Simulation summary

Mo (molybdenum) (space group #229), F trapped at a vacancy | PBEsol on rescaled r2SCAN geometries (remark: not checked against measurements) | base-10 logarithm of the number of vacancies per host atom needed to bind half of the fluorine atoms at 100 °C -47.5 | base-10 logarithm of the number of vacancies per host atom needed to bind half of the fluorine atoms at 400 °C -26.7 | base-10 logarithm of the number of vacancies per host atom needed to bind half of the fluorine atoms at 800 °C -17.1